Simulation summary

Within HSE06 on r2SCAN geometries, an O atom (bonded to 2 Ga and 1 Zn at 1.85 to 1.91 Å) in amorphous InGaZnO4 of low density (4.75 g/cm³) (defect-free, quenched sample 2) (remark: such values missed their lab check; a learned potential made the glass) is found to have a ¹⁷O C_Q of 5.68 MHz.

Within PBEsol on rescaled r2SCAN geometries, a free-standing 0.22 nm thick (111) film of Ir [Fm-3m] (1 atomic layer, 300 K, current along [10-1]) (remark: not checked against measurements; the relaxation wasn't fully converged) is found to have a Sharvin conductance per unit width of 10.3 G₀/nm, a specific ballistic conductance G_b/A of 3.60 ×10¹⁵ S/m², a ballistic conductance per unit area relative to bulk of 1.76, an electrical conductivity normalized to the bulk value for the same constant relaxation time of 1.59 and a ratio of majority-spin to total ballistic conductance of 35 %.

Diffusion of the Ga_B-V_B complex in cubic boron nitride (path: the lowest for long-range travel, charge -3) was studied in DFT-r2SCAN (remark: not checked against measurements), where its lowest principal value of the migration dipole tensor, P_saddle − ⟨P_ground⟩ with the ground state averaged over its orientations (positive when it dilates the lattice) equals -8.2 eV, its second-largest eigenvalue of the migration dipole tensor P_sad − ⟨P_gs⟩, ground state averaged over its orientations, positive sign for dilation equals -4.0 eV and its largest principal value of the saddle-point elastic dipole tensor relative to the orientationally averaged ground-state dipole tensor (positive for lattice expansion) equals 14.5 eV.

A Zn atom (bonded to 5 O; 3.68 Å from the defect) at an O vacancy (charge 0; the missing O was bonded to 4 Zn; nearest metals Zn at 1.5 Å, Zn at 1.8 Å, Zn at 2.0 Å, Zn at 2.4 Å and Zn at 3.2 Å) in amorphous In-Zn mixed oxide with a molar In-to-Zn ratio of 1:5 was studied in DFT-r2SCAN (remark: not checked against measurements; a learned potential made the glass; with the core hole its sign may differ), where its initial-state contribution to the Zn 1s binding energy shift from the average over Zn atoms in the defect-free film equals -0.28 eV and its initial-state Zn 1s core-level binding energy shift relative to the same atom in the defect-free structure equals 0.01 eV.

An In atom (bonded to 6 O; 2.61 Å from the defect) at interstitial H (charge +1; as a hydroxyl; nearest metals In at 2.6 Å, In at 2.7 Å, In at 2.7 Å, In at 3.0 Å and Ga at 3.0 Å) in amorphous In-Ga oxide (In:Ga = 1:1) was studied in LAK on r2SCAN geometries (remark: such values missed their lab check, which had only other elements; a learned potential made the glass; includes a lasting rearrangement of the glass), where its C_Q (e²qQ/h) of ¹¹⁵In equals -96 MHz.

The reaction O-H* + HfCp(NMe2)3 → O-Hf(C5H5)(NMe2)2* + HNMe2 (HfCp(NMe2)3 = (cyclopentadienyl)tris(dimethylamido)hafnium) at a full inhibitor layer of aniline (bound by aniline + OH* → C6H6N* + H2O; 4.2 per nm²), less one molecule per cell, on amorphous HfO2 with 6.7 OH per nm² (1.19 nm² cell) was studied in rev-vdW-DF2//r2SCAN+rVV10 (remark: not checked against measurements; a surface atom is drawn up, over an unknown barrier; an unconfirmed saddle; one patch of a glass that a learned potential made), where its saddle-point energy relative to the isolated reactants equals 0.70 eV, its barrier height measured from the adsorbed state equals 1.42 eV and its change in transition-state energy due to the inhibitor (inhibited − uninhibited, most favorable site on each) equals 2.10 eV.

the gas-phase dissociative ionization e⁻ + GaHI → GaH⁺ + I + 2 e⁻ was studied in PBE0-D3(BJ)//ωB97X-D3(BJ) (remark: not checked against measurements), where its thermochemical onset at 0 K equals 10.22 eV.

Within LAK + Boltzmann transport, L12 Al3Lu(111) with one adsorbed C atom per cell (120 Å² surface cell) (remark: the same calculation in r2SCAN missed its lab check on pure metals) is found to have a 1 - p (0 for a specular surface) of 0.593, a resistivity size-effect coefficient per surface, Δρ × t, thick-film limit of 13.11 μΩ cm nm, a diffuse scattering cross section per defect of -6.0 Å² and a resistivity-thickness product increment from surface defects, per unit areal density (1 nm⁻²), referenced to the clean surface of -1.33 μΩ cm nm.

The H–vacancy complex (Hᵢ–V_Ti) in anatase titanium dioxide [I4₁/amd] (charge -3, C1 symmetry, local vibrational mode: the 2nd highest of 2, a bend or wag of H across its bond to O) was studied in DFT-r2SCAN, where its fraction of the mode's kinetic energy localized on the defect's H atom equals 0.90, its fraction of the mode's kinetic energy on one O atom 0.99 Å from the defect H atom equals 0.07 and its vibration angle of the defect's H atom with respect to the c-axis equals 32 deg.

Within DFT-HSE06, oxygen vacancy near the a-Al₂O₃/a-InGaZn₄O₇ interface (0.4 Å into the amorphous Al2O3 from interface 2, at a site bonded to 2 Al + 1 In) (remark: one site in one model; a metastable level; this method missed its lab check; includes rebonding) is found to have a vertical transition level relative to the a-InGaZn₄O₇ valence band maximum, q = +1 → 0 of 3.12 eV, a relaxation energy after the vertical transition from charge +1 to 0 of 0.91 eV, a vertical transition level relative to the a-InGaZn₄O₇ valence band maximum, q = 0 → +1 of 0.74 eV, a relaxation energy after the vertical transition from charge 0 to +1 of 1.48 eV and a 1D configuration coordinate offset ΔQ, charge states +1/0 of 6.2 amu^½ Å.

the surface step cyclo[CH(SiCl)CHCHCHCH]* → (Cp)* + SiCl* on the Ru/Si-terminated CsCl-type RuSi(110) surface was studied in optB88-vdW//rev-vdW-DF2 (remark: not checked against measurements), where its reaction energy for separately adsorbed reactants and products equals 0.47 eV.

the gas-phase ion-pair formation e⁻ + ZnMe(Me-amd) → Zn(Me-amd)⁺ + CH3⁻ + e⁻ (Me-amd: N,N'-dimethylacetamidinato) was studied in B2GP-PLYP-D3(BJ)//ωB97X-D3(BJ) (remark: not checked against measurements), where its thermochemical onset at 0 K equals 9.63 eV.

Within TASK, interstitial hydrogen near the interface between amorphous HfO₂ and the underlying amorphous In₂O₃ (5.4 Å into the amorphous HfO2 from interface 2, bonded to 1 O at charge +1, bonded to 2 Hf at charge -1) (remark: one site in one model; the same calculation in HSE06 missed its lab check) is found to have a defect effective U parameter centered on charge state 0 of -4.12 eV.

Within r2SCAN on r2SCAN+rVV10 geometries, intact adsorbed ZrCl4 on α-cristobalite SiO2(101) with 4.9 F per nm² (coverage 0.61 per nm²) is found to have a change in vacuum level on adsorption (after minus before) of 0.24 eV.

A Zn atom (bonded to 5 O at 2.00 to 2.25 Å) in amorphous 2:2:1 indium-gallium-zinc oxide (defect-free, quenched sample 3) was studied in DFT-r2SCAN (remark: such values missed their lab check; a learned potential made the glass), where its ⁶⁷Zn NQCC (C_Q) equals 12.4 MHz and its EFG asymmetry parameter η equals 0.58.

ZnO:Mg (layered hexagonal, planarity enforced, 25% of all cation sites, alternate (0001) planes doped) (stress-free, Zn36Mg12O48 cell) was studied in DFT-r2SCAN (remark: not checked against measurements), where its total energy difference with respect to the wurtzite phase equals 70.3 meV per formula unit.

Within optB88-vdW//rev-vdW-DF2, the reaction Ti(NH3)Cl* → Ti(HCl)(NH2)* on N/Ti-terminated TiN(100) (remark: this method puts whole depositions too far uphill) is found to have a reaction energy for separately adsorbed reactants and products of 1.61 eV.

Hg at the Si position (Hg_Si) in 4H-silicon carbide (on the hexagonal site of Si, net spin 2 μB at charge 0 and 1 μB at charge -1) was studied in HISS (remark: such barriers missed their lab check, and real ones can be far lower), where its Marcus barrier height for hole trapping at the defect with charge -1 equals 0.66 eV.

RhF6 adsorbed on Si-terminated MnP-type RhSi(011) (axes b < a < c) was studied in optB88-vdW//rev-vdW-DF2 (remark: the same calculation in rev-vdW-DF2 missed its lab check on binding energies), where its harmonic Gibbs free energy of adsorption at 10 Pa and 200 °C equals -5.40 eV, its harmonic Gibbs free energy of adsorption at 10 Pa and 300 °C equals -5.16 eV and its harmonic Gibbs free energy of adsorption at 10 Pa and 400 °C equals -4.93 eV.

CH₃C(CH₂)CH₃ on Al-terminated RuAl(100) was studied in rev-vdW-DF2 (remark: this method missed its lab check), where its adsorption energy E_ads (negative = bound) equals -0.82 eV and its E_f (vs. CH₄(g), H₂(g)) equals 2.47 eV.

Within r2SCAN+rVV10//rev-vdW-DF2, an atomic Cl adlayer on Si-terminated HfSi(210) (b < c < a) (1.07 nm² cell) (remark: not checked against measurements) is found to have an average formation energy per adsorbate at a coverage of 0.9 nm⁻², relative to gas-phase Cl₂ of -2.79 eV, an average formation energy per adsorbate at a coverage of 3.7 nm⁻², relative to gas-phase Cl₂ of -2.70 eV, an average formation energy per adsorbate at a coverage of 5.6 nm⁻², relative to gas-phase Cl₂ of -2.52 eV and an average formation energy per adsorbate at a coverage of 7.5 nm⁻², relative to gas-phase Cl₂ of -2.41 eV.

Within rev-vdW-DF2, titanium incorporated at one Si lattice site 4.4 Å beneath the Si-terminated (112) surface of WSi₂ (tetragonal) is found to have a Δz of Ti from the topmost clean-surface atoms (positive outward) of -4.04 angstrom, an off-centre displacement of the titanium atom of 0.37 angstrom, a shortest d(Ti–W) of 2.53 angstrom, a shortest d(Ti–Si) of 2.63 angstrom, a net Bader charge of Ti of 1.14 e and a maximum relaxation distance of any host atom of 0.30 angstrom.

the gas-phase electron-impact dissociative ionization RuBr₂(CO)₂ + e⁻ → Br⁺ + RuBr(CO)₂ + 2e⁻ was studied in PBE0-D3(BJ)//ωB97X-D3(BJ) (remark: not checked against measurements), where its thermochemical onset at 0 K equals 14.22 eV.

the gas-phase reaction Ni(Me-amd)2 → Ni(Me-amd) + Me-amd (Me-amd: N,N'-dimethylacetamidinate) was studied in a collision-limit estimate on ωB97M(2)//PBE0-D3(BJ) with Lindemann falloff (remark: not checked against measurements), where its log10 of the upper limit to the rate constant in s⁻¹ at 300 °C in 100 Pa of N₂ equals -14.5.

Interstitial Ta (Taᵢ) in CuAu-I AlGaAs₂ (an ordered alloy) was studied in DFT-HSE06 (remark: a lower state may be missing; this method missed its lab check), where its highest stable charge q equals 2 e and its lowest charge state that is stable equals 0.00 e.

An O atom (in C2H4O2; bonded to C, and to Si of the surface) of reacted acetic acid (inserted into a surface Si-Si bond) on 2×1-reconstructed Si(100) slab with both atoms of every dimer singly F-terminated (coverage 0.85 per nm²) was studied in r2SCAN ΔSCF on r2SCAN+rVV10 geometries (remark: not checked against measurements; other products may be lower), where its O 1s core-electron binding energy shift (ΔCEBE) relative to O bound to C in an isolated AcOH molecule equals -0.17 eV, its initial-state term of ΔE_B(O 1s) relative to O attached to C in AcOH gas equals 2.46 eV and its O 1s BE shift due to final-state effects, referenced to O bound to C in AcOH vapor equals -2.63 eV.

4H-CaSnO₃ (stress-free) was studied in DFT-PBEsol (remark: not checked against measurements; the 4H hexagonal cell's phonons weren't tested), where its relative energy (perovskite = 0) equals 386.2 meV per formula unit.

Within PBE0-D3(BJ)//ωB97X-D3(BJ), electron-impact ion-pair formation from gas-phase SnF₄(PH₃) giving SnF₃(PH₃)⁺ and F⁻ (remark: not checked against measurements) is found to have a thermochemical onset at 0 K of 8.98 eV.

Within r2SCAN ΔSCF, a Hf atom (bonded to 6 O at 1.98 to 2.40 Å; 3.4 Å into the monoclinic HfO2(010) from the electrode's outer plane) in a stack of monoclinic HfO2(010) between TiN(001) electrodes with 3.7 more O per nm² (remark: atoms' shifts narrowly missed their lab check; one small model of the interface; the oxide's binding energies are probably too high) is found to have an offset of the solid's Fermi-referenced Hf 4f binding energy from the vacuum-referenced Hf 4f ionization energy of gaseous HfF₄ of -8.69 eV.

Within scalar-relativistic PBE0, the Nb + Nb system (two neutral atoms in free space) (lowest electronic state found, relative to the separate atoms) (remark: not checked against measurements) is found to have an E_int at R = 1.3 Å of 36.66 eV, an E_int at R = 1.4 Å of 19.61 eV, an E_int at R = 1.5 Å of 9.196 eV, an E_int at R = 1.6 Å of 3.103 eV, an E_int at R = 1.8 Å of -2.212 eV and an E_int at R = 2 Å of -3.283 eV.

Within G0W0 from r2SCAN + r2SCAN relaxation energies, Zr at the Al position (Zr_Al) in sapphire (alumina) (remark: less sure for a partly filled d or f shell; the host's gap may be too narrow; not converged with the cell's size; not checked against measurements) is found to have an E(+1/0) - E_VBM of 6.86 eV.

Within HSE06-D3//r2SCAN+rVV10, Hf(NEtMe)4 adsorbed on a free monolayer of MoS2, with one top S in 16 missing (coverage 0.72 per nm², intact) (remark: not checked against measurements; the gap nearly closes, so it's sensitive to the cell and method) is found to have an adsorption energy (negative if bound) of -1.37 eV.